Calculated properties

Calculations on a surface Mo atom (bonded to 10 Mo, and to 2 C of the adsorbate; 0.1 Å above the adsorbate-free surface's top heavy atom; one of 2 alike) beside intact adsorbed Pt(MeCp)Me3 on bare Mo(110) surface (adsorbed at a surface density of 0.89 × 10¹⁴ per cm²) with r2SCAN on r2SCAN+rVV10 geometries (remark: partly dissociated, with a bond stretched by over 18%) yield a Bader charge of Mo (ground state) of 0.24 e, a Bader charge of Mo (with the core hole, counting its charge) of -0.21 e and a range of the initial-state Mo 3d5/2 shifts over the like atoms (highest less lowest) of 0.18 eV.
Calculations on a Mo atom (in ClMoO2; bonded to 2 O and Cl, and to O and F of the surface) of reacted MoO2Cl2 (split into ClMoO2 (on F, O and Zn) and Cl (on Zn)) on fluorinated wurtzite ZnO(10-10), with 11.9 F per nm² (adsorbed at a surface density of 0.75 × 10¹⁴ per cm²) with r2SCAN on r2SCAN+rVV10 geometries (remark: the surface is metastable, as it has a lower form; other products may be lower; less sure, as electrons probably drifted into a level that the hole pulls down) yield a Bader charge of Mo (with the core hole, counting its charge) of 2.29 e and an adsorbate's gain of Bader electrons with the core hole (which overstates the charge transfer) of 0.56.
Calculations on the complex formed by phosphorus incorporated on the sulfur sublattice and a hydrogen interstitial in 2H-molybdenum(IV) sulfide (2H polytype, at the measured lattice, charge 0, atom: Mo with 1 P at 2.37 Å and 5 S at 2.40 to 2.42 Å, 2.4 Å from the defect) with r²SCAN yield a Bader charge of Mo (ground state) of 1.17 e and a change in the Bader charge of Mo (from the perfect crystal) of -0.07 e.
Calculations on a Mo atom (in C3H7Cl3MoO; bonded to O and 3 Cl, and to 2 O of the surface) of the adsorbed product of the step O-MoCl4* + iPrOH → O-MoCl3(OiPr)* + HCl (earlier: MoCl5 binds at O-H and loses Cl as HCl) on α-cristobalite SiO2(101) with 4.9 single silanols per nm² (coverage 0.61 per nm²) with r2SCAN on r2SCAN+rVV10 geometries (remark: the product may have lower forms) yield a Bader charge of Mo (ground state) of 2.34 e, a Bader charge of Mo (with the core hole, counting its charge) of 2.06 e, a local spin moment of Mo (ground state) of 0.84 μB, a local spin moment of Mo (with the core hole) of 0.73 μB and an adsorbate's gain of Bader electrons with the core hole (which overstates the charge transfer) of 0.36.